Computed values

HSE06 run on NbNi3 (space group Pm-3m) finished: formation energy per atom = -0.04 eV atom⁻¹ [expt.: NbNi3 (δ): formation enthalpy = -130 kJ/mol]
PBEsol run on LiIrS2 (space group R-3m) finished: formation energy per atom = -0.74 eV atom⁻¹